Calculated properties

When AgKCsF$_{5}$ (space group Pmm2) ((2+2) SL) is calculated with DFT (PBEsol), the volume per atom is 19.9 A^3/atom.
When Sr3MgSe2S2 (space group P4mm) (2 + 2 superlattice) is calculated with r2SCAN meta-GGA, the crystal density is 3.875 g/cm3, the ⟨d$_{NN}$⟩ is 2.810 Å, the lattice parameter a is 4.294 Å, the unit cell dimension c is 11.83 Å, the mean interatomic distance between sulfur and its 6 nearest neighbouring atoms is 2.972 Å and the mean interatomic distance between selenium and its 6 nearest neighbouring atoms is 3.050 Å.
When SnVO$_{4}$ (space group Cmmm) ((1+1) SL) is calculated with r2SCAN meta-GGA, the E$_{f}$ is -2.21 eV per atom.
We ran DFT (PBEsol) on TiZrGe$_{4}$ (space group P2/c) ((2+2) SL) and found that its volume per atom is 16.6 A^3/atom.